DFT results

1. aqueous species VO4³⁻, singlet tetrahedral complex: B3LYP-D4/C-PCM with 12 explicit outer waters mean bond length from V to oxo 1.715 Å, mean number of hydrogen bonds donated to the outer waters 0.0, mean number of hydrogen bonds accepted from the outer waters 10.3